First-principles data

DFT (PBE) gives a neutral missing O atom in PbFCl-type zirconium oxysulfide (24-atom simulation cell, with respect to the elemental phases) a defect formation enthalpy ΔHf of 4.33 eV. DFT (PBEsol) predicts that a neutral Sb vacancy in Mg3Sb2 (P-3m1) (under -1.5% of biaxial strain in the (0001) plane, 45-atom cell, Mg-rich) (remark: doubtful) has a defect formation enthalpy ΔHf of 1.05 eV.